Computed values

| Compound | Space group | Case | Method | Remark | Calculated smallest valence-to-conduction band gap at the same k-point [eV] |
|---|---|---|---|---|---|
| Ge2STe(100) surface | P2_1/m, no. 11 | 11.5 Å film | HSEsol+SOC | doubtful: the cells may differ in a second way, such as a distortion that only some of them made, so their differences needn't come from the stated change | 1.365 |
| ZnAlPS(11-20) surface | R3m, no. 160 | 9.6 Å film | HISS | - | 3.079 |
| CsSrBi(100) surface | P4/nmm, no. 129 | 11.4 Å film | LDA | - | 0.718 |
| CdInPSe | - | (11-20) thin film, about 8 Å thick (on the ordered crystal's own axes), with As for the outermost P | TASK | - | 2.394 |